crystal, space group, method, largest principal Born charge of V [e]
Cu2V2O7, P-1, derived from Berry phases for the Born charges (r2SCAN+U), 5.02